formula & space group & case & functional & result \\
\hline
SnHg3Se4 & I-42m, no. 121 & - & MS-PBEl & calculated smallest direct gap 1.129 eV \\
Hf4TeS & P-6m2, no. 187 & P-6m2 atomic arrangement with 0% mixed pairs & DFT-PBEsol & volume 20.7 Å³ per atom \\
TaVCo2 & P2_1/m, no. 11 & external pressure of 12 GPa & DFT-r2SCAN & density of states within about 0.2 eV of the Fermi level 0.787 states/eV per atom \\
IrAlCl6 & C2/m, no. 12 & fixed CoAlCl6 cell & DFT-HSE06 & calculated smallest direct gap 3.647 eV \\